neutral loss of N₂ on electron ionization of gaseous Fe(CO)₃(N₂) (products: Fe(CO)₃⁺ + N₂ + 2 e⁻); CCSD(T)//ωB97X-D3(BJ) (remark: not checked against measurements; some of this molecule's thresholds have a large triples correction; spin-contaminated); thermochemical threshold energy at 0 K: 7.97 eV
the gas-phase ion-pair formation e⁻ + PdCp(NH2) → Pd(NH2)⁺ + Cp⁻ + e⁻; CCSD(T)//ωB97X-D3(BJ) (remark: not checked against measurements; some of this molecule's thresholds have a large triples correction); thermochemical threshold energy at 0 K: 8.64 eV
the gas-phase dissociative ionization e⁻ + Ni(CO)2(NCMe) → Ni(CO)(NCMe) + CO⁺ + 2 e⁻, NCMe: acetonitrile; ωB97M-V//ωB97X-D3(BJ) (remark: not checked against measurements); thermochemical threshold energy at 0 K: 15.33 eV
gas-phase dissociative attachment (e + YCl₂(NiPr₂) → NiPr₂⁻ + YCl₂); PBE0-D3(BJ)//ωB97X-D3(BJ) (remark: not checked against measurements); thermochemical threshold energy at 0 K: 3.17 eV
gas-phase dissociative ionization e⁻ + IrCp(CO)(thf) → Ir(CO)(thf) + Cp⁺ + 2 e⁻, thf: tetrahydrofuran; ωB97M-V//ωB97X-D3(BJ) (remark: not checked against measurements); thermochemical threshold energy at 0 K: 11.20 eV
gas-phase electron-impact dissociative ionization of Ir(allyl)(CO)₂ to Ir(CO)₂⁺ + allyl + 2 e⁻; CCSD(T)//ωB97X-D3(BJ) (remark: not checked against measurements; a ground state's spin is unsure); thermochemical threshold energy at 0 K: 11.97 eV
the gas-phase dissociative electron attachment e⁻ + SbH2(NiPr2) → SbH2⁻ + NiPr2; ωB97M-V//ωB97X-D3(BJ) (remark: not checked against measurements); thermochemical threshold energy at 0 K: 0.64 eV